an excess Ge atom in non-crystalline Ti37Al27C36 (seeded in the largest open-volume sites and relaxed, site-averaged) was studied in PBEsol on r²SCAN geometries (remark: not checked against measurements; a learned potential made the glass; an estimate, as the glass settled further at some sites), where its heat of solution relative to bulk Ge equals 0.33 eV.